hydroxylated monoclinic ZrO2(001), with 7.5 bridging OH per nm², reaction O-H* + ZnEt2 → O-ZnEt* + C2H6 (first ligand exchange), 1.07 nm² cell
functional: r²SCAN+rVV10
TS bond length of the new H-C bond: 1.44 Å
TS bond length of the new Zn-O bond: 3.03 Å
saddle-point distance R(O···H) of the bond broken in the reaction: 1.23 Å
saddle-point distance R(Zn···C) of the bond broken in the reaction: 2.13 Å
imaginary wavenumber of the transition state (lower limit): 1118 cm⁻¹

amorphous In-Ga-Zn oxide (In:Ga:Zn = 1:3:6), Zn atom (bonded to 4 O; 3.92 Å from the defect) at an O vacancy with one H 2.5 Å away (charge -1; as H on metal; the missing O was bonded to 1 Ga and 2 Zn; the metals nearest to the vacant site are Zn at 1.3 Å, Ga at 1.7 Å, Ga at 2.8 Å, Zn at 2.9 Å and Zn at 3.4 Å)
functional: r²SCAN
remark: such values missed their lab check; a learned potential made the glass; metals trap two of the electrons, and in HSE06 such forms are almost never as stable as charge +1
zinc-67 quadrupolar coupling C_Q: -18.3 MHz
quadrupolar asymmetry parameter ηQ: 0.81

Y-substituted AlN (P63mc, Al-site dopant fraction 2.78%, dopant concentration 1.3×10²¹ cm⁻³), periodic array of neutral dopants, at the undoped r2SCAN lattice, no spin-orbit coupling
functional: r²SCAN
remark: not checked against measurements
mean energy of the Y d level in the conduction band relative to the VBM: 5.82 eV
lower edge of the Y d level in the conduction band relative to the VBM: 5.39 eV
E_max(Y d level in CB) − Ev: 6.40 eV
occupied fraction of the conduction-band yttrium d level: 0.0 %
fraction of the conduction-band Y d level localized on Y: 45 %

diamond(111), with one H on each top C atom, after adsorbing 18.3 O per nm², reaction 1/2 O2(g) → O(surface), 0.88 nm² cell
functional: RPBE//r²SCAN+rVV10
remark: r2SCAN+rVV10 missed its lab check on metals
ΔEr averaged over coverage from 0 to this value: -0.92 eV
coverage-averaged reaction energy, 9.1 nm⁻² → this coverage: -0.50 eV

Ir(111), with a quarter layer of O in fcc hollows (2×2), band of the bend of CH bonded to two C and Ru (mixed with the C-C stretch of CH bonded to two C and Ru; the 2nd highest in wavenumber of 7 such; one mode per cell) at the reacting site after the step RuCp2 → C10H9Ru* + H* (RuCp2 dissociates at a C-H bond of a ring), 1.0 nm² cell
functional: r²SCAN+rVV10
remark: not checked against measurements; the product may have lower forms
infrared band strength per cell for out-of-plane polarisation: 0.1 km/mol

4H-carborundum, Zn substituting for C, 4H polytype, hexagonal (h) C site, charge +1, 3 unpaired electrons
functional: HSE06 (partly with r²SCAN force constants) + T-matrix
remark: not checked against measurements; the defect's scattering is probably a little low; a charged defect's resonance can depend on the cell's size; leaves out scattering by the defect's spin or reorientation; from a small supercell, whose images affect the defect strongly
first (lowest) phonon-scattering resonance frequency, from phase shifts, whether sharp or broad: 4.0 THz

P diffusion along the coincidence interface of Rh(111) with Al-terminated α-Al2O3(0001), matched at 3:1 surface cells, rotated by 30°, Al2O3 strained by -2.2% and -2.2%
functional: GGA-PBEsol
remark: the same calculation in r2SCAN missed its lab check; an idealized interface; the cell's two interfaces act on each other across the thin layer
energy barrier for migration along [-101] of the pair formed by P on a Rh site and a Rh vacancy: 0.95 eV
energy barrier for migration along [1-21] of the pair formed by P on a Rh site and a Rh vacancy: 0.95 eV
migration activation energy Em of interstitial(cy) P parallel to [-101]: 0.84 eV
migration activation energy Em of interstitial(cy) P parallel to [1-21]: 0.84 eV

clean m-HfO2(-111), ligand transfer O* + COCl2 → O-COCl* + Cl*, which hands Cl to a top Hf atom (originally bonded to 6 O), 1.31 nm² cell
functional: r²SCAN+rVV10
bond distance of the new Cl–Hf bond in the final state: 2.43 Å
bond distance of the new C–O bond in the final state: 1.28 Å